First-principles data

Compound; Symmetry; Method; Remark; Result
ScTi3Co16Au4; P-43m; DFT-r2SCAN; doubtful; "density 10.33 g/cm^3; ⟨d_NN⟩ 2.493 Å; unit-cell parameter a 6.756 Å; average bond length from Ti to its 16 closest atoms 2.822 Å; average bond length from Sc to its 16 closest atoms 2.860 Å"
Zn4Te3Se; I4mm; r2SCAN+rVV10; -; "density 5.686 g/cm^3; ⟨d_NN⟩ 2.586 Å; unit-cell parameter a 5.929 Å; c 12.02 Å; average bond length from Te to its 4 closest atoms 2.688 Å; average bond length from Se to its 4 closest atoms 2.525 Å"
Na2GaAlO4; I-4; DFT-PBEsol; -; "density 3.404 g/cm^3; ⟨d_NN⟩ 1.925 Å; unit-cell parameter a 5.105 Å; c 7.737 Å; average bond length from Na to its 4 closest atoms 2.338 Å"
At2BrCl5; Cm; rVV10; -; "density 4.426 g/cm^3; ⟨d_NN⟩ 2.614 Å; unit-cell parameter a 9.507 Å; b 6.577 Å; c 8.126 Å; conventional-cell β 91.04 degrees"
FeRu2Sn3; Imma; DFT-PBEsol; -; "density 9.028 g/cm^3; ⟨d_NN⟩ 2.639 Å; unit-cell parameter a 8.779 Å; b 9.621 Å; c 5.350 Å; average bond length from Fe to its 10 closest atoms 2.711 Å"
CuAgAl2S3Te; P1; DFT-r2SCAN; -; "density 4.289 g/cm^3; ⟨d_NN⟩ 2.350 Å; unit-cell parameter a 5.613 Å; b 5.715 Å; c 6.623 Å; average bond length from Cu to its 4 closest atoms 2.412 Å"
BaSr2TaN3; Amm2; DFT-HSE06; -; "density 6.004 g/cm^3; ⟨d_NN⟩ 2.255 Å; unit-cell parameter a 5.685 Å; b 9.186 Å; c 11.34 Å; average bond length from Sr to its 4 closest atoms 2.782 Å"
NaLuSO; Fdd2; DFT-HSE06; doubtful: the cell's symmetry or starting geometry may have kept it from a lower structure; "density 5.918 g/cm^3; ⟨d_NN⟩ 2.343 Å; average bond length from O to its 5 closest atoms 2.492 Å; average bond length from S to its 5 closest atoms 2.624 Å"
Sc4Pd4SnPb; P4/m; DFT-r2SCAN; -; "density 8.017 g/cm^3; ⟨d_NN⟩ 2.804 Å; unit-cell parameter a 7.620 Å; c 3.322 Å; average bond length from Sn to its 14 closest atoms 3.185 Å; average bond length from Pb to its 14 closest atoms 3.233 Å"
SrPb3Zr4Se12; Pm; DFT-r2SCAN; -; "density 6.130 g/cm^3; ⟨d_NN⟩ 2.713 Å; unit-cell parameter a 9.442 Å; b 3.965 Å; c 14.63 Å; conventional-cell β 90.23 degrees"
IrPd5; Amm2; DFT-r2SCAN; -; "density 13.48 g/cm^3; ⟨d_NN⟩ 2.715 Å; unit-cell parameter a 4.561 Å; b 2.749 Å; c 14.23 Å; average bond length from Pd to its 12 closest atoms 2.763 Å"
HfZrTaSe6; R3; r2SCAN+D3(BJ); -; "density 7.107 g/cm^3; ⟨d_NN⟩ 2.619 Å; unit-cell parameter a 6.341 Å; c 18.61 Å; average bond length from Zr to its 6 closest atoms 2.683 Å; average bond length from Hf to its 6 closest atoms 2.654 Å"